## Ag2BrI, sheet
rev-vdW-DF2 results
remark: doubtful
conduction band minimum below the vacuum level: 4.64 eV

## TiV3 (P4/nmm)
hybrid DFT (HSE06) results
atomic volume: 14.1 Å^3/atom

## zircon-type VLuO4
HSE06+BSE results
remark: doubtful
lowest direct exciton binding energy: 1.056 eV
n at 589 nm including e–h interaction: 2.199

## CaSn2Se3 (P-3m1)
DFT (PBEsol) results
bulk modulus K: 54 GPa

## Ca2Cu2BiSb (P-4m2), 1 + 1 superlattice
DFT (PBEsol) results
atomic volume: 22.9 Å^3/atom

## In4AgNi (P4/nbm), periodic 1/1 multilayer
DFT (r2SCAN) results
density of states within about 0.4 eV of the Fermi energy: 0.453 states/eV per atom

## MnP-type IrSi (Pnma)
DFT (r2SCAN) results
density of states within about 0.4 eV of the Fermi energy: 0.378 states/eV per atom

## ordered Hf0.5Ti0.5In0.5Al0.25Ga0.25 (Pmm2), periodic 2/2 multilayer
DFT (PBEsol) results
ΔH_f: -0.33 eV per atom

## AlZn2La2Ca2 (R-3m), periodic 2/2 multilayer
PET-OMat-S (machine-learned potential) results
ΔH_f: -0.16 eV per atom

## Pd3Nb (Pmmn)
DFT (r2SCAN) results
density of states within about 0.4 eV of the Fermi energy: 0.556 states/eV per atom

## Li2Se2AsPS2 (Pm), periodic 3/3 multilayer
DFT (LDA) results
remark: doubtful
reflectance R at λ = 589 nm: 46.71 %
index of refraction at 589 nm: 2.930
imaginary part of the refractive index at 589 nm: 2.559

## CuIrTi4 (P4/mmm)
hybrid DFT (HSE06) results
density of states within about 0.4 eV of the Fermi energy: 0.413 states/eV per atom